Simulation summary

Calculations on Ti4TaWAl6 [C2/m] with r²SCAN yield a mean density of states in a window of roughly ±0.4 eV centred on E_F of 0.623 states/eV per atom, a maximum phonon frequency at Γ (simulation cell) of 345.1 cm^-1 and an energy relative to the composition-weighted average of Ti2TaAl3 and Ti2WAl3 in their Cmmm forms of 7.186 meV atom⁻¹.
With HSE, we obtain for Y6Co4NiPd [I4/mmm] (-2.4% uniaxial strain along [100]) a mean density of states in a window of roughly ±0.4 eV centred on E_F of 0.429 states/eV per atom, a spin polarisation of the electronic states near the Fermi level of 16.87 %, a maximum local spin moment of 1.586 μB, an energy difference ΔE with respect to the unstrained lattice of 4.557 meV atom⁻¹ and a σ (uniaxial, tension positive) of -3.018 GPa.